Calculated properties

initially clean α-Al2O3(0001) surface after adsorption of 10.2 HF molecules per nm², periodic surface cell, 1.37 nm² in area | r2SCAN+rVV10 (remark: a rebuilt layer, which a real surface needn't reach; from a provisional projection) | average F–Al ICOHP of added F bonded to 2 Al: -4.97 eV | ICOBI-derived mean bond order of F–Al bonds formed by added F having 2 Al in the first coordination shell: 0.35
amorphous In-Ga-Zn-O (In:Ga:Zn = 4:2:3), O atom (bonded to 2 In, 1 Ga and 1 Zn; 2.79 Å from the defect) at an O vacancy holding two H (charge +2; as one H on metal and a hydroxyl; the missing O was bonded to 4 In; nearest metals In at 2.1 Å, In at 2.3 Å, In at 2.6 Å, In at 2.6 Å and In at 3.3 Å) | DFT (r2SCAN) (remark: such values missed their lab check; a learned potential made the glass; the sign means little, as η is near 1) | nuclear quadrupole coupling constant C_Q of ¹⁷O: -2.62 MHz | asymmetry parameter of the nuclear quadrupole interaction: 0.91
zinc-blende GeSi, Mn_Ge, ordered configuration, charge state 0, spin S = 3/2, n_def = 1 × 10²⁰ cm⁻³ | HSE06 (partly with r2SCAN force constants) + T-matrix and Boltzmann transport (remark: the same calculation in r2SCAN missed its lab check; leaves out scattering by the defect's spin or reorientation; rough, as its electronic state depends on the k-points; the real, disordered material conducts heat much less well) | ⟨τph-def⁻¹⟩ at 0.5 THz (IFC perturbation only): 0.23 ns⁻¹ | ⟨τph-def⁻¹⟩ at 1 THz (IFC perturbation only): 5.7 ns⁻¹ | ⟨τph-def⁻¹⟩ at 1.5 THz (IFC perturbation only): 96 ns⁻¹ | ⟨τph-def⁻¹⟩ at 2 THz (IFC perturbation only): 240 ns⁻¹ | ⟨τph-def⁻¹⟩ at 3 THz (IFC perturbation only): 110 ns⁻¹ | ⟨τph-def⁻¹⟩ at 4 THz (IFC perturbation only): 83 ns⁻¹
CuAl [C2/m], off-center F on Al's site, the 4i Al site whose nearest neighbor is Cu at 2.50 Å, cell with β = 125° | LAK + defect scattering theory (remark: not checked against measurements) | direction-averaged residual resistivity per atomic percent in the dilute limit: 14.5 μΩ cm per at.%
non-crystalline SiO2 with 4.1 surface OH groups per square nanometer, reaction Ru(chd)(CO)3 → Ru(chd)(CO)2* + CO (Ru(chd)(CO)3 = tricarbonyl(1,3-cyclohexadiene)ruthenium) at a full inhibitor layer of acetic acid (bound by AcOH + OH* → C2H3O2* + H2O; 3.4 per nm²), surface cell area 1.45 nm², p = 10 Pa | transition-state theory on rev-vdW-DF2//r2SCAN+rVV10 (remark: not checked against measurements; one patch of a glass that a learned potential made; the slab has a lower form; with estimated vibrations) | kB T² d ln k/dT for the reaction from the adsorbed state at 250 °C: 1.66 eV | lg(k/s⁻¹) for the reaction starting from the adsorbed state, 250 °C: -2.1 | log10 of the reverse rate constant in s⁻¹ at 250 °C: 11.0 | Ea for desorption of the gaseous product (Arrhenius, 250 °C): 0.22 eV | 250 °C desorption rate constant of the gaseous product, as log10(k/s⁻¹): 11.3 | log10 of the reaction probability at 250 °C: -15.4
p(2×1)-O/Mo(110) (0.5 ML, threefold hollow), C atom (bonded to O and Ru, and to 2 Mo of the surface) of intact adsorbed tricarbonyl(2,3-dimethylbutadiene)ruthenium, θ = 0.89 nm⁻² | RPBE ΔSCF on r2SCAN+rVV10 geometries (remark: its lab check passed, but had no case like this; at best metastable, as a reacted form is lower) | BE(C 1s) relative to the Fermi edge with single-line experimental calibration: 284.70 eV
3C-SiC [F-43m], Ta on C's site, charge +1, Ta relaxed off the site | DFT (r2SCAN) | d(Ta–Si) for the 3 closest Si neighboring Ta or its starting site: 2.30 Å | Ta–Si stretching force constant for the 3 nearest Si atoms among the neighbors of Ta and of its initial site: 19.1 eV/Å² | d(Ta–C) for the 3 closest C neighboring Ta or its starting site: 2.38 Å | Ta–C stretching force constant for the 3 nearest C atoms among the neighbors of Ta and of its initial site: 5.0 eV/Å² | d(Ta–Si) for the 4th closest Si atom among the neighbours of Ta and of its initial site: 2.68 Å | Ta–Si bond-stretching force constant (4th closest Si atom among the neighbours of Ta and of its original site): 5.3 eV/Å²
Si substituting for Al at the metastable form of the coincidence interface of RuAl(110) with O-terminated α-quartz SiO2(0001), one solute atom per 1.26 nm², matched at 10:6 surface cells, rotated by 0°, SiO2 strained by 1.1% and -1% | DFT (r2SCAN) (remark: this method missed its lab check; an idealized interface, with no sites tried inside the SiO2; the partner has distorted; the clean interface may be only metastable; may not be fully relaxed; the host has moments that may be an artifact; the interface was relaxed in a higher electronic state; the conductor would break within itself first; the fracture surfaces are metastable; the bare oxygen-rich face may have a lower form) | Rice-Wang change in work of separation per solute atom, solute on the RuAl fracture surface (negative if embrittling): 0.18 eV | segregation-induced change in W_sep per unit area (solute staying on the RuAl fracture surface): 0.02 J m⁻²
amorphous In-Ga-Zn oxide (In:Ga:Zn = 5:1:6), In atom (bonded to 4 O; to 5 O without the defect; 2.40 Å from the defect) at an O vacancy (charge 0; the missing O was bonded to 1 In, 1 Ga and 1 Zn; nearest metals Ga at 1.5 Å, Zn at 1.7 Å, In at 2.4 Å, Zn at 3.2 Å and In at 3.7 Å) | DFT (r2SCAN) (remark: such values missed their lab check, which had only other elements; a learned potential made the glass) | nuclear quadrupole interaction constant C_Q(¹¹⁵In): -282 MHz | asymmetry parameter of the nuclear quadrupole interaction: 0.59
polar Pca2₁ phase of ZrO2 with 3.12 cat.% La and Cl on 1.56% of anion sites, zero external stress, random alloy modelled by one Zr31LaO63Cl SQS | DFT (LDA) | tr(ε^S)/3 (static, relative): 25.1 | static dielectric constant along the long a axis at fixed strain: 21.7 | low-frequency dielectric constant along [010], clamped cell: 27.6 | clamped static relative permittivity along the polar axis c: 26.0
gas-phase reaction Ti(OtBu)4 + H2S → Ti(OtBu)3(SH) + tBuOH | PBE0-D3(BJ) (remark: not checked against measurements) | ΔrH(298 K): 30.7 kJ mol⁻¹ | entropy change of the reaction at 298 K and 1 bar: 43 J/(mol K)
free-standing HfO2 slab (parent phase: polar orthorhombic Pca21, orientation: (001), cation layers: 6), bulk P ∥ c, 1×2 cell, 1 × [F⁻(ads) on the +P face, substitutional F_O on the −P face] per 52 Å² cell | r2SCAN+rVV10 (remark: not checked against measurements) | avg. O bond length (O CN = 4, positive polar face): 2.25 Å | mean Bader partial charge on oxygen atoms bridging 4 cations at the face toward which the polarization points: -1.37 e